DFT results

formula & symmetry & system & functional & remark & highest zone-center phonon [cm-1] \\
\hline
PbSnHgSe$_{3}$ & Imm2, orthorhombic & - & SevenNet-0 (machine-learned potential) & without LO-TO splitting & 132 \\
C$_{3}$H$_{6}$N$_{8}$O$_{6}$ & P-1, triclinic & under an applied pressure of 2 GPa & HSE06+D3(BJ) & without LO-TO splitting & 3625 \\
Na$_{4}$Y$_{2}$ScInS$_{8}$ & C2/m, monoclinic & - & MACE-MPA-0 (machine-learned potential) & without LO-TO splitting & 285 \\
Sn$_{3}$SiO$_{8}$ & C222, orthorhombic & - & rigid-ion Morse (force field) & without LO-TO splitting & 934 \\
Ta$_{3}$Ir$_{4}$Co & P4/mmm, tetragonal & - & MACE-MPA-0 (machine-learned potential) & without LO-TO splitting & 223 \\
TaRu6Al5 & Cmmm & - & MACE-MPA-0 (machine-learned potential) & without LO-TO splitting & 333 \\
CsNa$_{2}$AsSe$_{4}$ & I-42m, tetragonal & - & PBEsol & without LO-TO splitting & 286 \\
Pt$_{2}$PdFe$_{3}$ & P3m1, trigonal & - & PBEsol & without LO-TO splitting & 267 \\
Sr$_{2}$SeI$_{2}$ & R-3m, rhombohedral & - & rVV10 & without LO-TO splitting & 162 \\
Ga5Sb3Se3 & Pmm2 & - & PET-MAD-S 1.6 (machine-learned potential) & without LO-TO splitting & 274 \\
Ti$_{7}$Co & Pm-3, cubic & - & EAM (force field) & without LO-TO splitting & 414 \\
FePd$_{2}$Ni & I4/mmm, tetragonal & - & PET-OMat-S (machine-learned potential) & without LO-TO splitting & 224 \\
Sc$_{4}$Ni$_{3}$In & R-3m, rhombohedral & - & HSE06 & without LO-TO splitting & 256 \\
Sr$_{4}$PbO$_{5}$ & I4, tetragonal & - & SevenNet-0 (machine-learned potential) & without LO-TO splitting & 363 \\
Ca$_{2}$TaCo$_{4}$Si$_{3}$ & P-4m2, tetragonal & - & PBEsol & without LO-TO splitting & 385 \\
Mg$_{3}$STe$_{2}$ & P3m1, trigonal & - & r2SCAN & without LO-TO splitting & 388 \\